Simulation summary

At the HSE06 level, a complex of a gold substitutional and a carbon substitutional (Au_Si–C_Si) in Si (charge 0, spin 1/2, about Cs symmetry, nucleus: Si with 3 Si at 2.34 to 2.40 Å and 1 Au at 2.47 Å, 3.75 Å from the atom with the most spin, mean of 2 alike) shows a ∫(ρ↑ − ρ↓) dV over the atom's Voronoi cell of 0.062 electrons, a local s-channel spin population (PAW-sphere projection) of 0.004 electrons, a net p-electron spin within the atom's projector augmented-wave sphere of 0.019 electrons and a N_d↑ − N_d↓ in the atom's PAW sphere of 0.002 electrons.

At the DD-PBE0 on HSE06 geometries level, F on C's site next to a vacancy of Si in 4H-SiC (space group P63mc) (4H polytype, charge +1, spin 1, on the hexagonal site of Si and the quasi-cubic site of C, about Cs symmetry, nucleus: Si with 4 C at 1.83 to 1.91 Å, 1.83 Å from the atom with the most spin, mean of 2 alike, the lower in isotropic coupling's size of 2 such) shows a ∫(ρ↑ − ρ↓) dV over the atom's Voronoi cell of 0.007 electrons.